First-principles data

Q: What does ωB97M-V//ωB97X-D3(BJ) give for the gas-phase dissociation GeCl2(NMe3)⁺ → GeCl2⁺ + NMe3 (remark: not checked against measurements)?
A: The ΔE of dissociation at 0 K is 3.05 eV.

Task: estimate the ωB97M-V//ωB97X-D3(BJ) result for the gas-phase dissociation Ir(Me-amd)(cod)⁺ → Ir(Me-amd) + cod⁺ (Me-amd: N,N'-dimethylacetamidinato, cod: 1,5-cyclooctadiene) (remark: not checked against measurements).
Answer: ΔE of dissociation at 0 K 7.05 eV